{"formula": "TaNb₃CN₃", "sg": "Pmm2", "xc": "GGA-PBEsol", "a [angstrom]": 2.853, "lattice constant b [angstrom]": 2.959, "lattice parameter c [angstrom]": 10.22}
{"formula": "Hf₂ZrCN₂", "sg": "P3m1", "case": "neutral Zr vacancy, supercell of 24 atoms", "xc": "GGA-PBEsol", "average outward displacement of the defect's nearest neighbors [angstrom]": 0.083, "largest displacement magnitude among host-lattice atoms [angstrom]": 0.107}